barium osmium fluoride BaOs2F12 [P-1, #2] by r²SCAN+rVV10 -> field gradient Vzz (Ba) 4.04 ×10²¹ V/m², field gradient's asymmetry (Ba) 0.54, quadrupole coupling size (Ba) 23.1 MHz, highest NQR line (Ba) 12.1 MHz
Sr-Pd-Al compound Sr3Pd2Al3 [Pnma, #62] by r2SCAN meta-GGA -> field gradient Vzz (Pd) -5.43 ×10²¹ V/m², field gradient's asymmetry (Pd) 0.44, quadrupole coupling size (Pd) 86.7 MHz, highest NQR line (Pd) 25.1 MHz
Rh14CuZn [P4/mmm] by r2SCAN meta-GGA -> field gradient Vzz (Cu) 1.10 ×10²¹ V/m², field gradient's asymmetry (Cu) 0.00, quadrupole coupling size (Cu) 5.85 MHz, highest NQR line (Cu) 2.92 MHz, field gradient Vzz (Zn) 0.46 ×10²¹ V/m², field gradient's asymmetry (Zn) 0.00
Sc8PTe3Se3 [R-3m, #166] by r2SCAN meta-GGA -> field gradient Vzz (P) -0.16 ×10²¹ V/m², field gradient's asymmetry (P) 0.00, field gradient Vzz (Te) 4.66 ×10²¹ V/m², field gradient's asymmetry (Te) 0.30, field gradient Vzz (Se) -1.62 ×10²¹ V/m², field gradient's asymmetry (Se) 0.08
Mo2FeB2 [P4/mbm] by r2SCAN meta-GGA -> field gradient Vzz (B) -0.26 ×10²¹ V/m², field gradient's asymmetry (B) 0.22, quadrupole coupling size (B) 0.257 MHz, highest NQR line (B) 0.129 MHz
thallium bismuth titanium sulfide Tl3Bi3TiS8 [R-3m, #166] by r²SCAN+rVV10 -> field gradient Vzz (Tl) -9.97 ×10²¹ V/m², field gradient's asymmetry (Tl) 0.56, field gradient Vzz (Bi) -4.28 ×10²¹ V/m², field gradient's asymmetry (Bi) 0.08, quadrupole coupling size (Bi) 43.7 MHz, highest NQR line (Bi) 7.28 MHz
Y-Ti-Pd compound Y3TiPd12 [P4/mmm, #123] by r2SCAN meta-GGA -> field gradient Vzz (Ti) -0.64 ×10²¹ V/m², field gradient's asymmetry (Ti) 0.00, quadrupole coupling size (Ti) 3.85 MHz, highest NQR line (Ti) 0.824 MHz
Mn2CoAl [P4mm] by r2SCAN meta-GGA -> field gradient Vzz (Co) 0.70 ×10²¹ V/m², field gradient's asymmetry (Co) 0.00, quadrupole coupling size (Co) 7.06 MHz, highest NQR line (Co) 1.51 MHz, field gradient Vzz (Al) -0.29 ×10²¹ V/m², field gradient's asymmetry (Al) 0.00